First-principles data

At the r2SCAN level, AuCuTiZn in F-43m, No. 216 shows a states at Fermi level with spin-orbit coupling of 0.45 per eV per atom.
According to r2SCAN, Sr3In8Sn3 in Immm has a states at Fermi level with spin-orbit coupling of 0.33 per eV per atom.
According to r2SCAN, Au4Ga7La3 in C2/m, No. 12 has a states at Fermi level with spin-orbit coupling of 0.36 per eV per atom.
At the r2SCAN level, Zr5Sn2C3 in R-3m shows a states at Fermi level with spin-orbit coupling of 0.27 per eV per atom.
According to r2SCAN, MoNbTa2 in F-43m, No. 216 has a states at Fermi level with spin-orbit coupling of 1.05 per eV per atom.
At the r²SCAN+rVV10 level, BaCuMnTe3 in Cmcm, No. 63 shows a states at Fermi level with spin-orbit coupling of 0.48 per eV per atom.
According to r2SCAN, Au3LaSb2 in P-1, No. 2 has a states at Fermi level with spin-orbit coupling of 0.15 per eV per atom.
According to r2SCAN, CuPbTm in P6_3mc, No. 186 has a states at Fermi level with spin-orbit coupling of 0.12 per eV per atom.
At the r2SCAN level, LaRuSn in Pnma, No. 62 shows a states at Fermi level with spin-orbit coupling of 0.66 per eV per atom.
According to r2SCAN, CrFeIr6 in P4/mmm, No. 123 has a states at Fermi level with spin-orbit coupling of 0.82 per eV per atom and a cohesive energy with spin-orbit coupling of 5.97 eV/atom.
At the r2SCAN level, BaIr2GaP in I4mm shows a states at Fermi level with spin-orbit coupling of 0.21 per eV per atom.
At the r2SCAN level, Ba2In3Ir2 in C2/m, No. 12 shows a states at Fermi level with spin-orbit coupling of 0.45 per eV per atom.
According to r2SCAN, AlHfSc in I4mm, No. 107 has a states at Fermi level with spin-orbit coupling of 0.69 per eV per atom and a cohesive energy with spin-orbit coupling of 4.83 eV/atom.
According to r2SCAN, Pd2Au6Al in C2/m has a states at Fermi level with spin-orbit coupling of 0.31 per eV per atom.
According to r2SCAN, AuSc4Zn3 in P4/mmm, No. 123 has a states at Fermi level with spin-orbit coupling of 0.69 per eV per atom.
At the r2SCAN level, MgPt4Sr2Zn3 in P-4m2, No. 115 shows a states at Fermi level with spin-orbit coupling of 0.28 per eV per atom.
According to r2SCAN, MgRh2Sn in Fm-3m has a states at Fermi level with spin-orbit coupling of 0.39 per eV per atom.
At the r2SCAN level, CrHf2Ir in P4/mmm, No. 123 shows a states at Fermi level with spin-orbit coupling of 0.59 per eV per atom and a cohesive energy with spin-orbit coupling of 5.98 eV/atom.
At the r2SCAN level, GaPt4TiZn2 in P4/mmm, No. 123 shows a states at Fermi level with spin-orbit coupling of 0.33 per eV per atom.
At the r2SCAN level, PSiW2 in P4mm, No. 99 shows a states at Fermi level with spin-orbit coupling of 0.28 per eV per atom and a cohesive energy with spin-orbit coupling of 6.04 eV/atom.
At the r2SCAN level, WMnNi2 in I4/mmm shows a states at Fermi level with spin-orbit coupling of 0.57 per eV per atom and a cohesive energy with spin-orbit coupling of 4.98 eV/atom.
According to r2SCAN, In3La3Pd2Pt in P-62m, No. 189 has a states at Fermi level with spin-orbit coupling of 0.85 per eV per atom.
According to r2SCAN, Ni12Sn3Ti in P4/mmm, No. 123 has a states at Fermi level with spin-orbit coupling of 0.44 per eV per atom.
At the r2SCAN level, Ag4Pt in C2/m, No. 12 shows a states at Fermi level with spin-orbit coupling of 0.33 per eV per atom.
According to r2SCAN, PuSn3 in Pm-3m, No. 221 has a states at Fermi level with spin-orbit coupling of 0.99 per eV per atom.
According to r2SCAN, La5Sn3I in P63/mcm has a states at Fermi level with spin-orbit coupling of 0.43 per eV per atom.
According to r2SCAN, AgNpS4Ti in Imma, No. 74 has a states at Fermi level with spin-orbit coupling of 0.26 per eV per atom.
According to r²SCAN+U+rVV10, I7MnTl4 in P2_1/m, No. 11 has a states at Fermi level with spin-orbit coupling of 0.25 per eV per atom.
At the r2SCAN level, GaO2Pt in R-3m, No. 166 shows a states at Fermi level with spin-orbit coupling of 0.11 per eV per atom.
At the r2SCAN level, PdPtSr2 in P4/mmm, No. 123 shows a states at Fermi level with spin-orbit coupling of 0.26 per eV per atom.
At the r²SCAN+rVV10 level, AmCsI6 in R-3m, No. 166 shows a states at Fermi level with spin-orbit coupling of 0.67 per eV per atom.
At the r2SCAN level, Ge2Ni8Sb in C2/m, No. 12 shows a states at Fermi level with spin-orbit coupling of 0.64 per eV per atom.